Formula & Case & Functional & Remark & Result \\
\hline
amorphous SiO2 with 4.1 OH per nm² & C atom (in a molecule with no bond to the surface; bonded to 3 H and C) of intact adsorbed BuPO3H2, coverage 0.69 per nm² & PBEsol ΔSCF on r2SCAN+rVV10 geometries & its lab check passed, but had no case like this; one small patch, and a learned potential made the glass; the surface is metastable, as it has a lower form & C 1s XPS binding energy referred to the vacuum level of the surface before adsorption and calibrated to a single measured peak 289.75 eV \\
bare Pnma-NiSi(010) (shortest cell edge along b) & C atom (bonded to 3 H and Al, and to Ni of the surface; C-Al 2.08 Å, C-surface Ni 2.20 Å) of intact adsorbed AlMe3, coverage 0.89 per nm² & RPBE ΔSCF on r2SCAN+rVV10 geometries & its lab check passed, but had no case like this; the thin slab distorts; the surface is metastable, as it has a lower form; at best metastable, as a reacted form is lower & Fermi-referenced C 1s XPS binding energy calibrated to a single measured peak 283.62 eV \\
non-crystalline HfO$_{2}$ carrying 6.7 fluorine atoms per nm² of surface & C atom (bonded to H, N and C; one of 2 alike) of intact adsorbed pyridine, coverage 0.84 per nm² & HSE06 ΔSCF on r2SCAN+rVV10 geometries & its lab check passed, but had no case like this; one small patch, and a learned potential made the glass; the surface is metastable, as it has a lower form & C 1s XPS binding energy referred to the vacuum level of the surface before adsorption and calibrated to a single measured peak 291.71 eV \\
gaseous N,N'-diisopropyl-N'',N''-dimethylguanidine (Hguan) & C atom (bonded to 3 H and C; C-C 1.52 Å; one of 2 alike), isolated molecule & RPBE ΔSCF on r2SCAN+rVV10 geometries & - & C 1s binding energy (referenced to the vacuum level, calibrated to one measured line) 289.85 eV; C 1s chemical shift referenced to the carbon atom bonded to 4 H in the free CH$_{4}$ molecule -0.99 eV \\
Ir(111) (clean surface) & C atom (in C2H6Ga; bonded to 3 H and Ga; one of 2 alike) of the adsorbed product of the step GaMe3 → GaMe2* + Me*, coverage 0.98 per nm² & RPBE ΔSCF on r2SCAN+rVV10 geometries & its lab check passed, but had no case like this; the product may have lower forms & Fermi-referenced C 1s XPS binding energy calibrated to a single measured peak 282.76 eV \\
bare RuAl(110) & C atom (bonded to 3 H and Al, and to Ru of the surface) of intact adsorbed AlMe2Cl, coverage 1.00 per nm² & PBEsol ΔSCF on r2SCAN+rVV10 geometries & its lab check passed, but had no case like this; at best metastable, as a reacted form is lower & Fermi-referenced C 1s XPS binding energy calibrated to a single measured peak 283.85 eV \\
amorphous Al2O3 with 7.2 OH per nm² & C atom (bonded to 3 H and Al) of intact adsorbed AlMeCl2, coverage 0.90 per nm² & r2SCAN ΔSCF on r2SCAN+rVV10 geometries & its lab check passed, but had no case like this; one small patch, and a learned potential made the glass; the surface is metastable, as it has a lower form & C 1s XPS binding energy referred to the vacuum level of the surface before adsorption and calibrated to a single measured peak 288.73 eV \\
Mo(110) (clean surface) & C atom (in C5H4; bonded to H and 2 C, and to Mo of the surface; one of 2 alike) of the adsorbed product of the step C5H5* → C5H4* + H* (earlier: Cp is adsorbed alone), coverage 0.89 per nm² & RPBE ΔSCF on r2SCAN+rVV10 geometries & its lab check passed, but had no case like this; the product may have lower forms & Fermi-referenced C 1s XPS binding energy calibrated to a single measured peak 284.63 eV \\
OH- and H-passivated Si(100)-2×1 (one of each per dimer, OH lining one side of the row and H the other) & C atom (in C12H33HfN4; bonded to 3 H and N; one of 4 alike) of reacted Hf(NEtMe)4 (turned into C12H33HfN4 (with H from the slab, on O)), coverage 0.42 per nm² & HSE06 ΔSCF on r2SCAN+rVV10 geometries & its lab check passed, but had no case like this; other products may be lower & C 1s XPS binding energy referred to the vacuum level of the surface before adsorption and calibrated to a single measured peak 289.50 eV \\
gaseous (allyl)(cyclopentadienyl)palladium (PdCp(allyl)) & C atom (bonded to H, 2 C and Pd; C-C 1.42 Å, C-Pd 2.06 Å), isolated molecule & RPBE ΔSCF on r2SCAN+rVV10 geometries & its lab check passed, but lacked some of these elements & C 1s binding energy (referenced to the vacuum level, calibrated to one measured line) 290.62 eV; C 1s chemical shift referenced to the carbon atom bonded to 4 H in the free CH$_{4}$ molecule -0.22 eV \\
bare (001) surface of C54-TiSi$_{2}$ & C atom (bonded to 3 H and In, and to Ti of the surface) of intact adsorbed InMe3, coverage 0.64 per nm² & RPBE ΔSCF on r2SCAN+rVV10 geometries & its lab check passed, but had no case like this; the thin slab distorts; the surface is metastable, as it has a lower form; at best metastable, as a reacted form is lower & Fermi-referenced C 1s XPS binding energy calibrated to a single measured peak 283.59 eV \\
clean TiN(100) & C atom (bonded to 3 H and C; one of 2 alike) of intact adsorbed acetone, coverage 0.86 per nm² & r2SCAN ΔSCF on r2SCAN+rVV10 geometries & its lab check passed, but had no case like this; the hole is probably overscreened in this small cell & Fermi-referenced C 1s XPS binding energy calibrated to a single measured peak 284.93 eV \\
Co(0001) (clean surface) & C atom (in C8H10O2Ru; bonded to 3 C and Ru; one of 2 alike) of the adsorbed product of the step Ru(dmbd)(CO)3 → Ru(dmbd)(CO)2* + CO* (dmbd = 2,3-dimethylbutadiene), coverage 1.19 per nm² & RPBE ΔSCF on r2SCAN+rVV10 geometries & its lab check passed, but had no case like this; the product may have lower forms; a charge-transfer final state, so the main line may lie higher & Fermi-referenced C 1s XPS binding energy calibrated to a single measured peak 284.62 eV \\
gaseous (ethyldimethylamine)trihydridoaluminium (AlH3(NEtMe2)) & C atom (bonded to 2 H, N and C), isolated molecule & RPBE ΔSCF on r2SCAN+rVV10 geometries & its lab check passed, but lacked some of these elements & C 1s binding energy (referenced to the vacuum level, calibrated to one measured line) 291.98 eV; C 1s chemical shift referenced to the carbon atom bonded to 4 H in the free CH$_{4}$ molecule 1.14 eV \\
hydroxylated wurtzite ZnO(0001), with 5.6 bridging OH per nm² & C atom (bonded to H and 2 C; one of 5 alike) of intact adsorbed aniline, coverage 0.92 per nm² & r2SCAN ΔSCF on r2SCAN+rVV10 geometries & the slab has an unscreened polarization field; the slab's own field lowers the top's lines by roughly 0.2 eV against the substrate's; a bond of the surface opens & C 1s XPS binding energy referred to the vacuum level of the surface before adsorption and calibrated to a single measured peak 288.44 eV \\
bare CoSi2(111), ending in a Si-Co-Si trilayer & C atom (bonded to 3 C and Pt) of intact adsorbed Pt(MeCp)Me3, coverage 0.91 per nm² & PBEsol ΔSCF on r2SCAN+rVV10 geometries & its lab check passed, but had no case like this & Fermi-referenced C 1s XPS binding energy calibrated to a single measured peak 285.19 eV \\
hydroxylated ($\bar{1}$11) surface of monoclinic ZrO$_{2}$ with 4.5 bridging OH groups per nm² & C atom (in C2H7NOZr; bonded to 3 H and N; one of 2 alike) of the adsorbed product of the step (O)2Zr(NMe2)2* + H2O → (O)2Zr(NMe2)(OH)* + HNMe2 (earlier: Zr(NMe2)4 binds at O-H and loses NMe2 as HNMe2, then the grafted group loses NMe2 as HNMe2 to another O-H), coverage 0.75 per nm² & HSE06 ΔSCF on r2SCAN+rVV10 geometries & its lab check passed, but had no case like this; the product may have lower forms & C 1s XPS binding energy referred to the vacuum level of the surface before adsorption and calibrated to a single measured peak 289.72 eV \\
gaseous isopropoxodimethylaluminium dimer ([AlMe2(OiPr)]2) & C atom (bonded to 3 H and Al; one of 4 alike), isolated molecule & RPBE ΔSCF on r2SCAN+rVV10 geometries & its lab check passed, but lacked some of these elements & C 1s binding energy (referenced to the vacuum level, calibrated to one measured line) 288.90 eV; C 1s chemical shift referenced to the carbon atom bonded to 4 H in the free CH$_{4}$ molecule -1.94 eV \\
gaseous 1,3-cyclohexadiene (chd) & C atom (bonded to H and 2 C; C-C 1.34 to 1.46 Å; one of 2 alike), isolated molecule & r2SCAN ΔSCF on r2SCAN+rVV10 geometries & - & C 1s binding energy (referenced to the vacuum level, calibrated to one measured line) 290.20 eV; C 1s chemical shift referenced to the carbon atom bonded to 4 H in the free CH$_{4}$ molecule -0.64 eV; initial-state part of BE(C 1s) − BE(1s of C bonded to 4 H in CH$_{4}$ gas) 0.49 eV; final-state component ΔE$_{final}$ of the C 1s shift from C bonded to 4 H in CH$_{4}$ gas -1.13 eV \\
clean surface of InGaZnO$_{4}$ in the amorphous phase & C atom (bonded to 3 H and C; C-C 1.54 Å) of intact adsorbed GaEt3, coverage 0.86 per nm² & PBEsol ΔSCF on r2SCAN+rVV10 geometries & its lab check passed, but had no case like this; one small patch, and a learned potential made the glass; partly dissociated, with a bond stretched by over 18%; at best metastable, as a reacted form is lower & C 1s XPS binding energy referred to the vacuum level of the surface before adsorption and calibrated to a single measured peak 290.82 eV \\
clean MgO(100) & C atom (bonded to 3 H and N; one of 2 alike) of intact adsorbed HNMe2, coverage 0.71 per nm² & HSE06 ΔSCF on r2SCAN+rVV10 geometries & - & C 1s XPS binding energy referred to the vacuum level of the surface before adsorption and calibrated to a single measured peak 290.93 eV \\
dimerized (100) surface of Si$_{0.5}$Ge$_{0.5}$ with (2×1) periodicity and one hydrogen atom adsorbed on each dimer atom & C atom (in C6H18N3Zr; bonded to 3 H and N; one of 6 alike) of the adsorbed product of the step Si-H* + Zr(NMe2)4 → Si-Zr(NMe2)3* + HNMe2, coverage 0.82 per nm² & PBEsol ΔSCF on r2SCAN+rVV10 geometries & its lab check passed, but had no case like this; one random arrangement of the alloy; the product may have lower forms & C 1s XPS binding energy referred to the vacuum level of the surface before adsorption and calibrated to a single measured peak 290.85 eV \\
(0001) face of beta-Si$_{3}$N$_{4}$ bearing 6.0 NH$_{2}$ and 6.0 NH species per square nanometre & C atom (bonded to 3 H and B; one of 3 alike) of intact adsorbed BMe3, coverage 0.67 per nm² & PBEsol ΔSCF on r2SCAN+rVV10 geometries & its lab check passed, but had no case like this & C 1s XPS binding energy referred to the vacuum level of the surface before adsorption and calibrated to a single measured peak 287.09 eV \\
Ru(0001), with a quarter layer of O in hcp hollows (2×2) & C atom (bonded to 3 H and C; one of 3 alike) of intact adsorbed tBuNH2, coverage 0.99 per nm² & PBEsol ΔSCF on r2SCAN+rVV10 geometries & its lab check passed, but had no case like this; the hole is probably overscreened in this small cell & Fermi-referenced C 1s XPS binding energy calibrated to a single measured peak 284.50 eV \\
OH-covered β-Ga$_{2}$O$_{3}$(010) (terminal hydroxyl density 5.8 nm⁻², bridging hydroxyl density 5.8 nm⁻²) & C atom (in C2H5S; bonded to 3 H and C) of the adsorbed product of the step OH* + EtSH → SEt* + H2O, coverage 0.73 per nm² & r2SCAN ΔSCF on r2SCAN+rVV10 geometries & its lab check passed, but had no case like this; the product may have lower forms & C 1s XPS binding energy referred to the vacuum level of the surface before adsorption and calibrated to a single measured peak 289.83 eV \\
Rh(111) (clean surface) & C atom (bonded to O and 2 C, and to Rh of the surface) of intact adsorbed acetone, coverage 1.01 per nm² & r2SCAN ΔSCF on r2SCAN+rVV10 geometries & - & Fermi-referenced C 1s XPS binding energy calibrated to a single measured peak 284.79 eV \\
AlN(10-10), with one OH on each top Al and one H on each top N & C atom (in C6H18HfN3; bonded to 3 H and N; one of 6 alike) of the adsorbed product of the step O-H* + Hf(NMe2)4 → O-Hf(NMe2)3* + HNMe2, coverage 1.08 per nm² & HSE06 ΔSCF on r2SCAN+rVV10 geometries & its lab check passed, but had no case like this; the surface is metastable, as it has a lower form; the product may have lower forms & C 1s XPS binding energy referred to the vacuum level of the surface before adsorption and calibrated to a single measured peak 289.84 eV \\
gaseous (benzene)(1,3-cyclohexadiene)ruthenium (Ru(C6H6)(chd)) & C atom (bonded to H, 2 C and Ru; C-C 1.43 to 1.52 Å, C-Ru 2.16 Å; one of 2 alike), isolated molecule & PBEsol ΔSCF on r2SCAN+rVV10 geometries & its lab check passed, but lacked some of these elements & C 1s binding energy (referenced to the vacuum level, calibrated to one measured line) 289.36 eV; C 1s chemical shift referenced to the carbon atom bonded to 4 H in the free CH$_{4}$ molecule -1.48 eV \\
bare W(110) & C atom (in C2H4O; bonded to O and C, and to 3 W of the surface) of reacted acetic acid (split into C2H4O (on W) and O (on W)), coverage 0.88 per nm² & r2SCAN ΔSCF on r2SCAN+rVV10 geometries & its lab check passed, but had no case like this; other products may be lower & Fermi-referenced C 1s XPS binding energy calibrated to a single measured peak 284.75 eV \\